Simulation summary

formula, symmetry, case, theory, remark, result
"crystalline NbTaC2–a-HfO2 interface, with 4.5 O/nm² at the interface", -, -, DFT-r2SCAN, a learned potential made the glass; this method failed its lab check, "effective gate work function φm,eff 3.931 eV"
In0.5Al0.5As on In0.5Ga0.5As(001) with Cu incorporated interstitially at the interface, -, 1.44×10¹⁴ per cm², DFT-HSE06, -, "interstitial site energy in the bulk-like region of In0.5Ga0.5As, referenced to the main interfacial site -0.10 eV; interfacial interstitial energy relative to the main interface site -0.04 eV; interstitial site energy in the bulk-like region of In0.5Al0.5As, referenced to the main interfacial site 0.01 eV"
tetragonal SrHCl(001)/cubic RbHgF3(100) junction, -, -, r²SCAN+rVV10 with HSE06 band edges, -, valence band offset of SrHCl with respect to RbHgF3 1.26 eV; conduction band offset of SrHCl with respect to RbHgF3 4.08 eV
β′-TaRu(101)/rhombohedral KPrS2(10-14) junction, -, -, r²SCAN+rVV10, -, closest atomic contact across the interface 2.40 angstrom; interface dipole barrier 2.18 eV
pyrite-type RuTe2(111)/rhombohedral Al4C3(0001) junction, -, -, r²SCAN+rVV10, -, work per unit area to separate the interface into two free surfaces 0.57 J/m²; closest atomic contact across the interface 2.85 angstrom; interface dipole barrier 0.89 eV
Pca21 ZrO2(110) on Pm-3m RuAl(110), -, -, r²SCAN+rVV10, this method missed its lab check, out-of-plane static dielectric constant of the film material (bulk value) 24.4; bulk high-frequency dielectric constant of the film material along the film normal 5.11
largely disordered Al3Ni on amorphous Al2O3, -, -, DFT-r2SCAN, a learned potential made the glass, metal work function after separation from the dielectric 4.200 eV; ideal work of separation with unrelaxed surfaces 2.369 J/m²
cubic CuBr(110)/cubic Li2S(110) junction, -, -, r²SCAN+rVV10 with HSE06 band edges, -, valence band offset of CuBr with respect to Li2S 1.16 eV; conduction band offset of CuBr with respect to Li2S -0.98 eV
tetragonal BaNb4O6(100)/orthorhombic FeP2(101) junction, -, -, r²SCAN+rVV10, -, closest atomic contact across the interface 2.44 angstrom; interface dipole barrier -1.73 eV
interfacial Se occupying the Si site in the C54-TiSi2(010)/Si(001) contact, -, 1.35×10¹⁴ per cm², DFT-HSE06, the contact is strongly strained; an idealized interface; the same calculation in r2SCAN failed its lab check, "interfacial segregation energy (Si bulk reference) -2.38 eV; difference in dopant formation energy, interface minus bulk C54-TiSi2 -0.71 eV; ΔE_part (C54-TiSi2 − Si) -1.67 eV"
2D heterostructure GaS/WTeS, -, -, r²SCAN+rVV10, -, interfacial binding energy (Eb) 15.22 meV/Å^2; vdW gap width 3.425 angstrom; interfacial dipole step ΔV -0.066 eV
Tl3La–a-HfO2 interface, -, -, r²SCAN with HSE06 band edges, a learned potential made the glass; doubtful, Schottky barrier to the valence band 4.473 eV
S in place of P at the interface of Au(001) on InP(001), -, 1.43×10¹⁴ per cm², DFT-HSE06, a lone dopant may differ; an idealized interface; the same calculation in r2SCAN failed its lab check on Si and Ge, "dopant energy on the P sublattice deep inside InP, relative to the primary interface site 0.82 eV; energy with respect to the main interfacial site when substituting for phosphorus in the fourth atomic layer of InP 0.29 eV; substitutional impurity energy on the phosphorus site in the second atomic plane of InP, referenced to the principal interface site 0.00 eV"
cubic NiAl(110)/hexagonal BeO(10-10) junction, -, -, r²SCAN+rVV10, -, closest atomic contact across the interface 2.16 angstrom; interface dipole barrier 0.97 eV
Pnma LaCrO3(110) on C2/c Ta2O5(100), -, -, r²SCAN+rVV10 with HSE06 band edges, -, valence band offset of LaCrO3 with respect to Ta2O5 0.79 eV; conduction band offset of LaCrO3 with respect to Ta2O5 0.51 eV
monoclinic CuAl(001)/cubic SrF2(111), -, -, r²SCAN+rVV10 with HSE06 band edges, this method failed a lab check: a barrier's change between two metals on one substrate, Schottky barrier to the conduction band 1.74 eV; Schottky barrier to the valence band 7.33 eV
interface between Sc and InP(110), -, -, r²SCAN with HSE06 band edges, this method failed a lab check: a barrier's change between two contacts on one III–V crystal; this method failed a lab check: a barrier's change between two nitrides or other such compounds on Si or Ge, Schottky barrier to the conduction band 0.14 eV; Schottky barrier to the valence band 1.19 eV
interface between HfB2 and AlN(10-10), -, -, DFT-r2SCAN, -, energy per unit interface area 3.46 J/m²
NaCl-type NdSb(100)/hexagonal LaBr3(11-20) junction, -, -, r²SCAN+rVV10, this method failed a lab check: work of separation, work per unit area to separate the interface into two free surfaces 0.39 J/m²
D03 LaMg3(100)/tetragonal SrS2(001) junction, -, -, r²SCAN+rVV10, this method failed a lab check: work of separation, work per unit area to separate the interface into two free surfaces 2.56 J/m²
amorphous Ba0.9Al0.1O1.05 on 3C-SiC, -, -, dielectric-dependent PBE0, a learned potential made the glass; this method failed its lab check, theoretical band gap of the dielectric 4.111 eV
interface of KTaO3 with Na0.5K0.5NbO3 on a (001) PrScO3 substrate, -, -, a dielectric-dependent hybrid + spin-orbit coupling, this method failed a lab check: barrier for electrons, conduction band offset of Na0.5K0.5NbO3 with respect to KTaO3 -0.574 eV
TiN(001) in contact with rhenium diboride-type ReB2(11−20), -, -, r²SCAN+rVV10, -, "reversible work per unit area to separate the interface into two free surfaces 2.78 J/m²; effective work of adhesion min(W_sep, 2γ_metal) 2.78 J/m²; equilibrium contact angle 56 degrees; interfacial spacing d 2.11 angstrom"
Ta(110) in contact with rutile-type MgF2(110), -, -, r²SCAN+rVV10, -, interfacial spacing d 2.19 angstrom
"crystalline Nb3VC4–a-HfO2 interface, with 2 O/nm² at the interface", -, -, DFT-r2SCAN, a learned potential made the glass; this method failed its lab check, "effective gate work function φm,eff 5.085 eV"
ordered Cd0.5Zn0.5Te, P-4m2, -, DFT-r2SCAN, a coarse k-mesh leaves it low, high-frequency permittivity ε∞ 7.5
AlB2-type YSi2(10-11)/cubic Nb3Sn(100) junction, -, -, r²SCAN+rVV10, -, work per unit area to separate the interface into two free surfaces 3.17 J/m²; closest atomic contact across the interface 2.48 angstrom; Φ(YSi2) − Φ(Nb3Sn) 0.48 eV
ZrZn on 6H-SiC(0001), -, -, DFT-r2SCAN, -, energy per unit interface area 1.52 J/m²
monolayer GeS on CoSi2(110), -, -, r²SCAN+rVV10, the sheet didn't stay whole, work of separation without relaxation 1.876 J/m²; height of the monolayer above the substrate surface 2.251 angstrom; contact work function 4.985 eV; sheet-induced vacuum level shift -0.251 eV
interface of Ge0.25Si0.75 with Ge0.375Si0.625 on a (001) Si substrate, -, -, HSE06 + spin-orbit coupling, -, conduction band offset of Ge0.375Si0.625 with respect to Ge0.25Si0.75 0.048 eV; valence band offset of Ge0.25Si0.75 with respect to Ge0.375Si0.625 -0.127 eV; theoretical band gap Eg of Ge0.25Si0.75 0.935 eV; theoretical band gap Eg of Ge0.375Si0.625 0.856 eV
Ru(0001) in contact with thortveitite-type Y2Si2O7(111), -, -, r²SCAN+rVV10 with HSE06 band edges, -, Schottky barrier to the conduction band 2.38 eV
bcc Nb(110)/monoclinic MgWO4(010) junction, -, -, r²SCAN+rVV10, this method failed a lab check: work of separation, work per unit area to separate the interface into two free surfaces 1.58 J/m²